Computed values

DFT (r2SCAN) run on Nb2AlC MAX phase (P6_3/mmc) finished: ρ(300 K) for 8 nm × 8 nm wire (r2SCAN, SOC-corrected where applicable) = 20.6 micro-ohm cm, Drude relaxation time at 300 K (r2SCAN, with any spin-orbit correction) = 13.3 fs, phonon-limited electrical resistivity at 77 K from the Ziman formula = 1.57 micro-ohm cm, plasma frequency (r2SCAN, with any SOC correction) = 4.76 eV, r2SCAN phonon-limited temperature coefficient of resistivity α at 300 K with any correction for spin-orbit coupling = 0.425 % per K, resistivity anisotropy ρ_max/ρ_min (r2SCAN, with any spin-orbit correction) = 5.05
DFT (PBEsol) run on Nb2InC MAX phase (P6_3/mmc) finished: electrical resistivity of a square nanowire 8 nm wide at 300 K = 30.0 micro-ohm cm
DFT (PBEsol) run on Ta5W11 (Pm) finished: mass density = 18.78 g/cm^3, E_hull (compound itself excluded from the hull) = 22 meV/atom, total density of states (TDOS) at EF = 0.39 per eV per atom
r2SCAN+rVV10, with independent particles run on As4SeS2 (R-3m) finished: 193 nm k value of the film = 1.87, real part of the film's complex refractive index at 193 nm = 1.06